Calculations on a sheet of Sb4S3SeTe2 (-1.2% uniaxial strain in its plane, at right angles to a shortest lattice vector) with GGA-PBEsol (remark: doubtful) yield a VBM depth below vacuum of 5.19 eV.